DFT results

A sheet of ZrTiSeS3O2 (+2% biaxial strain in its plane) was studied in PBEsol, where its harmonic mean of the directional hole effective masses equals 0.344 m0, its E_strain equals 5.874 meV/atom and its average in-plane stress (tensile positive) equals 2.384 N/m.

orthorhombic ordered W0.25Mo0.75Se2 (Pmm2, no. 25) was studied in GLLB-SC, where its harmonic mean of the directional hole effective masses equals 0.998 m0.

monoclinic AgRb2SbO4 (P21/m, no. 11) (on the lattice of Rb2AgAsO4) was studied in vdW-DF (remark: doubtful), where its harmonic mean of the directional hole effective masses equals 1.889 m0.

Within PBEsol, tetragonal SnBa3S5 (I4/mcm, no. 140) (+3% biaxial strain in the (001) plane, other dimensions held) is found to have a harmonic mean of the directional hole effective masses of 0.769 m0, an E_strain of 11.54 meV/atom and an avg. in-plane stress (+ = tension) of 2.121 GPa.

Within PBE, orthorhombic AlGaS3 (Pmn21, no. 31) is found to have a harmonic mean of the directional hole effective masses of 1.248 m0.

monoclinic VNbO5 (Cm, no. 8) (-1.5% biaxial strain in the (001) plane) was studied in PBE (remark: doubtful), where its harmonic mean of the directional hole effective masses equals 2.465 m0.

Within PBE+D3(BJ), a 2D form of ordered InTe0.25Se0.625S0.125 (-1.5% uniaxial strain in its plane, at right angles to a shortest lattice vector) is found to have a harmonic mean of the directional hole effective masses of 0.279 m0.

Within r²SCAN+SOC, orthorhombic SnHfSrBaO6 (Pmmm, no. 47) (-1.6% uniaxial strain along [010]) (remark: doubtful) is found to have a harmonic mean of the directional hole effective masses of 1.199 m0.

tetragonal SrO (P4/nmm, no. 129) was studied in r²SCAN+D3(BJ) (remark: doubtful), where its harmonic mean of the directional hole effective masses equals 1.482 m0.

Within revTPSS, W4SeTe7 (P3m1) (remark: doubtful) is found to have a harmonic mean of the directional hole effective masses of 1.350 m0.

Within r²SCAN+D3(BJ), triclinic ordered BeI1.25Br0.75 (P1, no. 1) (-1.5% biaxial strain in the (001) plane, other dimensions held) is found to have a harmonic mean of the directional hole effective masses of 2.622 m0, an E_strain of 1.172 meV/atom and an avg. in-plane stress (+ = tension) of -0.369 GPa.

Within PBE+D3(BJ), orthorhombic ordered Cd0.75Hg0.25S0.5Se0.5 (Pmm2, no. 25) is found to have a harmonic mean of the directional hole effective masses of 0.141 m0, a Voigt–Reuss–Hill shear modulus of 14.10 GPa, a polycrystalline Young's modulus (Hill) of 38.94 GPa, a Poisson's ratio (Voigt–Reuss–Hill average) of 0.380 and a longitudinal sound speed in the polycrystalline material of 3.543 km/s.

Within PBEsol, tetragonal ZrPbO2Se (P4/mmm, no. 123) (at 15 GPa) (remark: doubtful: the cell may not be fully relaxed) is found to have a harmonic mean of the directional hole effective masses of 0.152 m0.

Within PBE+D3(BJ), orthorhombic CuAgO (Cmcm, no. 63) (+3% biaxial strain in the (100) plane, other dimensions held) is found to have a harmonic mean of the directional hole effective masses of 0.948 m0.

Within LDA, RbBiF4 (R-3m) is found to have a harmonic mean of the directional hole effective masses of 2.748 m0, a Voigt–Reuss–Hill shear modulus of 24.17 GPa, a polycrystalline Young's modulus (Hill) of 64.17 GPa, an elastic constant C11 of 108.3 GPa and an elastic constant C12 of 57.02 GPa.

Within PBE, B-Nb2O5 (C2/c) (+1.6% uniaxial strain along [010]) is found to have a harmonic mean of the directional hole effective masses of 2.744 m0.